Calculations on the (111) surface of PdAg3 (space group Pm-3m) (sites: 1) with RPA, on RPBE's structures yield a ΔE_H* (RPA) of -0.09 eV.
Calculations on SiTe2 (space group P63mc) with r2SCAN+D4 yield a rigidity modulus of 10 GPa and an elastic modulus (E) of 26 GPa.
With r²SCAN, we obtain for W3AlB3 (space group Cmcm) a ρ of 13.35 g/cm3, an E_hull (compound itself excluded from the hull) of 11 meV per atom, a cohesive energy of 6.93 eV/atom and a density of states at the Fermi energy of 0.28 per eV per atom.
Calculations on MnAuS2 (space group P63/mmc) with r²SCAN yield a ρ of 6.53 g/cm3, an E_hull (compound itself excluded from the hull) of 10 meV per atom, a cohesive energy of 3.75 eV/atom and a density of states at the Fermi energy of 0.39 per eV per atom.
Calculations on Li5W3O11(OH) (space group P-1) with r²SCAN yield a calculated bandgap energy of 4.9 eV.
Calculations on the point defect C_{i} in Ni12Si3Sb (space group Im-3m) with GGA-PBEsol yield an interstitial carbon binding energy of -1.71 eV, a relaxation volume of one C interstitial of 9.2 Å3 and a change in the cell's net magnetic moment due to a single carbon interstitial of 0.00 Bohr magnetons.
With r²SCAN, we obtain for Pa5Co22Sn3 (space group P3m1) a largest local moment of 1.87 Bohr magnetons, a saturation magnetisation μ_0M_s of 0.73 T and an absolute spin polarisation at the Fermi level of 65 %.
Calculations on Ac8Pd9Se12 (space group I-42d) with r²SCAN yield a compression modulus of 72 GPa.
With r²SCAN, we obtain for HfMoC2 (space group R-3m) a weighted surface energy of the Wulff shape of 1.47 J/m^2, a surface area fraction of the dominant form on the equilibrium crystal shape of 100 %, a flatness of the Wulff polyhedron of 1, an equilibrium crystal shape (ECS) elongation of 1.01, a sphericity of the equilibrium crystal shape of 0.81 and a formation energy E_f of 5 nm NPs of -0.376 eV/atom.
Calculations on TaNb2N3 (space group P-62m) with r²SCAN yield a volume of 11 Å³ per atom.
With r²SCAN, we obtain for ordered Rb2Ba0.5Ca1.5ZrO5 (space group C2) a volume of 16 Å³ per atom.
Calculations on NaSiNS (space group Pca21) with HSE yield a calculated smallest direct band-gap energy E_g,dir of 4.79 eV.
Calculations on Sc5Mg12Al (space group P31m) with r²SCAN yield a formation energy of 0.0 eV/atom.
Calculations on Cu16InB15S32 (space group P-4) with B3LYP yield a calculated bandgap energy of 3.4 eV.
With r²SCAN, we obtain for the (211) surface plane of B2 FeRh an E_vac − E_F of 4.3 eV.
Calculations on Rh4SnBi (space group Pmn21) with r2SCAN+rVV10 yield a net spin moment of 0.0 μ_B/atom.